Calculated properties

crystal  space group  functional  result
Ac$_{2}$Rh  R$\bar{3}$m  r²SCAN+rVV10  Bader partial charge averaged over Ac sites 1.01 e; Bader partial charge averaged over Rh sites -2.02 e
Na3Co2SbO6  C2/m  r²SCAN+U  Bader partial charge averaged over Na sites 0.87 e; Bader partial charge averaged over Co sites 1.35 e; Bader partial charge averaged over Sb sites 2.96 e; Bader partial charge averaged over O sites -1.38 e
SrMg5In7  Imm2  r2SCAN meta-GGA  Bader partial charge averaged over Sr sites 1.34 e; Bader partial charge averaged over Mg sites 1.39 e; Bader partial charge averaged over In sites -1.18 e
CsNaThBr$_{6}$  P$\bar{3}$1c  r²SCAN+rVV10  Bader partial charge averaged over Cs sites 0.87 e; Bader partial charge averaged over Na sites 0.88 e; Bader partial charge averaged over Th sites 2.47 e; Bader partial charge averaged over Br sites -0.70 e
CsTlSiTeSe2  C2/m  r²SCAN+rVV10  Bader partial charge averaged over Cs sites 0.80 e; Bader partial charge averaged over Tl sites 0.55 e; Bader partial charge averaged over Si sites 1.68 e; Bader partial charge averaged over Te sites -0.68 e; Bader partial charge averaged over Se sites -1.17 e
La$_{10}$MgTi$_{7}$O$_{30}$  P3  r2SCAN meta-GGA  Bader partial charge averaged over La sites 2.16 e; Bader partial charge averaged over Mg sites 1.75 e; Bader partial charge averaged over Ti sites 2.30 e; Bader partial charge averaged over O sites -1.32 e
Fr$_{2}$KCeF$_{6}$  Fm$\bar{3}$m  r²SCAN+U  Bader partial charge averaged over Fr sites 0.93 e; Bader partial charge averaged over K sites 0.89 e; Bader partial charge averaged over Ce sites 2.27 e; Bader partial charge averaged over F sites -0.84 e
MgCrP$_{4}$O$_{12}$  C2/c  r²SCAN+U  Bader partial charge averaged over Mg sites 1.80 e; Bader partial charge averaged over Cr sites 1.59 e; Bader partial charge averaged over P sites 3.89 e; Bader partial charge averaged over O sites -1.58 e
BaCe$_{2}$FeS$_{5}$  I4/mcm  r2SCAN meta-GGA  Bader partial charge averaged over Ba sites 1.53 e; Bader partial charge averaged over Ce sites 1.85 e; Bader partial charge averaged over Fe sites 1.03 e; Bader partial charge averaged over S sites -1.25 e
YZn$_{2}$Sn  P4/mmm  r2SCAN meta-GGA  Bader partial charge averaged over Y sites 1.49 e; Bader partial charge averaged over Zn sites -0.37 e; Bader partial charge averaged over Sn sites -0.75 e
CuMo$_{6}$Te$_{6}$  C2  r²SCAN+rVV10  Bader partial charge averaged over Cu sites 0.23 e; Bader partial charge averaged over Mo sites 0.47 e; Bader partial charge averaged over Te sites -0.51 e
Ir$_{4}$InSb$_{12}$  Im$\bar{3}$  r2SCAN meta-GGA  Bader partial charge averaged over Ir sites -0.84 e; Bader partial charge averaged over In sites 0.43 e; Bader partial charge averaged over Sb sites 0.25 e
SrP$_{15}$  P$\bar{1}$  r²SCAN+rVV10  Bader partial charge averaged over Sr sites 1.50 e; Bader partial charge averaged over P sites -0.10 e
Zr3Cu4Si4  Immm  r2SCAN meta-GGA  Bader partial charge averaged over Zr sites 1.62 e; Bader partial charge averaged over Cu sites -0.68 e; Bader partial charge averaged over Si sites -0.54 e
KAg$_{2}$RhF$_{6}$  R$\bar{3}$  r2SCAN meta-GGA  Bader partial charge averaged over K sites 0.89 e; Bader partial charge averaged over Ag sites 0.79 e; Bader partial charge averaged over Rh sites 1.66 e; Bader partial charge averaged over F sites -0.69 e
LaScZn17  R3m  r2SCAN meta-GGA  Bader partial charge averaged over La sites 1.36 e; Bader partial charge averaged over Sc sites 1.53 e; Bader partial charge averaged over Zn sites -0.17 e
CaCu2BS4  I-42m  r2SCAN meta-GGA  Bader partial charge averaged over Ca sites 1.54 e; Bader partial charge averaged over Cu sites 0.58 e; Bader partial charge averaged over B sites 1.67 e; Bader partial charge averaged over S sites -1.09 e
Sr$_{3}$LaMn$_{4}$O$_{10}$  Pm  r²SCAN+U  Bader partial charge averaged over Sr sites 1.60 e; Bader partial charge averaged over La sites 2.13 e; Bader partial charge averaged over Mn sites 1.64 e; Bader partial charge averaged over O sites -1.35 e
LaPt$_{2}$Ga  P6$_{3}$/mmc  r2SCAN meta-GGA  Bader partial charge averaged over La sites 1.65 e; Bader partial charge averaged over Pt sites -1.10 e; Bader partial charge averaged over Ga sites 0.54 e
Ni6Pd2Pt  P42/mnm  r2SCAN meta-GGA  Bader partial charge averaged over Ni sites 0.19 e; Bader partial charge averaged over Pd sites -0.28 e; Bader partial charge averaged over Pt sites -0.56 e
BaCaSn3  Cmce  r2SCAN meta-GGA  Bader partial charge averaged over Ba sites 1.27 e; Bader partial charge averaged over Ca sites 1.35 e; Bader partial charge averaged over Sn sites -0.87 e
Sr$_{2}$MgGa$_{2}$  C2/m  r2SCAN meta-GGA  Bader partial charge averaged over Sr sites 1.27 e; Bader partial charge averaged over Mg sites 1.16 e; Bader partial charge averaged over Ga sites -1.85 e
Ba$_{2}$AcNpS$_{6}$  P2$_{1}$/c  r²SCAN+rVV10  Bader partial charge averaged over Ba sites 1.52 e; Bader partial charge averaged over Ac sites 2.06 e; Bader partial charge averaged over Np sites 2.08 e; Bader partial charge averaged over S sites -1.20 e
LuScS$_{2}$Cl$_{2}$  Pmm2  r²SCAN+rVV10  Bader partial charge averaged over Lu sites 2.03 e; Bader partial charge averaged over Sc sites 1.94 e; Bader partial charge averaged over S sites -1.28 e; Bader partial charge averaged over Cl sites -0.71 e
LaAl$_{3}$AmO$_{7}$  P2$_{1}$  r2SCAN meta-GGA  Bader partial charge averaged over La sites 2.20 e; Bader partial charge averaged over Al sites 2.55 e; Bader partial charge averaged over Am sites 1.63 e; Bader partial charge averaged over O sites -1.64 e
BaAgScSe$_{3}$  P2$_{1}$/m  r²SCAN+rVV10  Bader partial charge averaged over Ag sites 0.16 e; Bader partial charge averaged over Ba sites 1.45 e; Bader partial charge averaged over Sc sites 1.81 e; Bader partial charge averaged over Se sites -1.14 e
CaCo2GeN  Cmcm  r2SCAN meta-GGA  Bader partial charge averaged over Ca sites 1.43 e; Bader partial charge averaged over Co sites 0.15 e; Bader partial charge averaged over Ge sites -0.37 e; Bader partial charge averaged over N sites -1.36 e
Rh$_{2}$TaSi  I4/mmm  r2SCAN meta-GGA  Bader partial charge averaged over Rh sites -0.68 e; Bader partial charge averaged over Ta sites 1.46 e; Bader partial charge averaged over Si sites -0.10 e
Ruddlesden–Popper Na$_{2}$Eu$_{2}$Ti$_{3}$O$_{10}$  -  r2SCAN meta-GGA  Bader partial charge averaged over Na sites 0.89 e; Bader partial charge averaged over Eu sites 2.06 e; Bader partial charge averaged over Ti sites 2.31 e; Bader partial charge averaged over O sites -1.28 e
La$_{2}$PtCu  Amm2  r2SCAN meta-GGA  Bader partial charge averaged over La sites 1.36 e; Bader partial charge averaged over Pt sites -1.74 e; Bader partial charge averaged over Cu sites -0.97 e
Nb2RuPt6  C2/m  r2SCAN meta-GGA  Bader partial charge averaged over Nb sites 1.61 e; Bader partial charge averaged over Ru sites -0.06 e; Bader partial charge averaged over Pt sites -0.53 e
Nb$_{2}$CoIrGe$_{2}$  Pm  r2SCAN meta-GGA  Bader partial charge averaged over Nb sites 1.38 e; Bader partial charge averaged over Co sites -0.81 e; Bader partial charge averaged over Ir sites -1.51 e; Bader partial charge averaged over Ge sites -0.21 e